Q: What does r2SCAN+rVV10 give for Ru2PtNi (P-6m2, #187)?
A: The formation energy is 0.18 eV/atom.

Task: estimate the PBEsol result for Ba2ZrMnO6 (P4/mmm, #123) (remark: doubtful: it includes the strain energy of another functional's geometry).
Answer: formation energy -2.93 eV/atom

Q: What does PBEsol give for IrPt3Si4 (Pm, #6)?
A: The formation energy is -0.77 eV/atom.

Q: What does r2SCAN+rVV10 give for Sc2Ge2Se5 (P-3m1, #164)?
A: The formation energy is -1.12 eV/atom.

Q: What does PBE+U give for Rb2NiZn3F10 (P-1)?
A: The formation energy is -2.64 eV/atom.

Q: What does PBEsol give for BiVSi2S2 (P4mm, #99) (remark: doubtful: it includes the strain energy of another functional's geometry)?
A: The formation energy is -0.23 eV/atom.

Task: estimate the PET-OMat-S (machine-learned potential) result for ZrTi2N3 (C2/m, #12) (chemically ordered, C2/m).
Answer: formation energy -1.75 eV/atom

Q: What does PBE give for TiVMn (Imma)?
A: The formation energy is -0.24 eV/atom.

Task: estimate the r2SCAN+rVV10 result for TiMo3N4 (P2/m, #10) (remark: doubtful: it includes the strain energy of another functional's geometry).
Answer: formation energy -0.93 eV/atom

Q: What does PBE give for Mg2Cd3O5 (R3m)?
A: The formation energy is -1.61 eV/atom.

Experimentally, MgAg (B2, Pm-3m) has a formation enthalpy of -37.6 kJ/mol.
Task: estimate the PBE result for MgAg (R-3m).
Answer: formation energy -0.13 eV/atom

Q: What does PET-OMAD-S (machine-learned potential) give for GeScGa3Te7 (P3m1, #156) (remark: doubtful: it includes the strain energy of another functional's geometry)?
A: The formation energy is -0.37 eV/atom.